Calculations on the elementary step Si(CH₃)₂(CHCH₂)* + * → Si(CH₃)₂* + CH₂CH* on Cu(111) with RPBE//rev-vdW-DF2 yield an E_a from the adsorbed reactant of 0.93 eV.
With ωB97X-D3(BJ), we obtain for gaseous AlMe2(iBu)⁻ (doublet, anion of: isobutyldimethylaluminium) (remark: the ion is at best metastable) a charge on the Al atom from Hirshfeld population analysis (HPA) of 0.07 e, a net charge on each methyl ligand from Hirshfeld population analysis of -0.34 e, a Hirshfeld charge on the isobutyl ligand of -0.37 e, a Hirshfeld spin population on the Al atom of 0.75, an unpaired spin population on each methyl ligand from Hirshfeld analysis of 0.08 and a Hirshfeld spin population on the isobutyl ligand of 0.08.